Computed values

Compound & Case & Functional & IAO-derived charge on the gold atom [e] & Mean intrinsic atomic orbital charge per 1,2,4-triazole ligand [e] & Partial charge on the most positive H atom from intrinsic atomic orbital analysis [e] \\
\hline
aqueous [Au(C2H3N3)2]⁺ & linear, singlet, ligand bound by 2 ring N, protonated at ring N ×2; ligand, in any protonation state: 1,2,4-triazole & ωB97M-V/SMD//B3LYP-D4 with no outer waters & 0.51 & 0.25 & 0.394 \\